rock-salt HfN [Fm-3m], (100) surface | r2SCAN | vacuum work function: 2.11 eV [measured: HfN (Fm-3m): work function = 3.7 eV]
Ca3Sc4O8 [R-3m], (10-11) surface | r2SCAN | vacuum work function: 3.41 eV
(001) SrSeF surface [C2/m] | r²SCAN+U | vacuum work function: 6.57 eV
(11-22) Mg2Pd surface [P6222] | r2SCAN | vacuum work function: 3.67 eV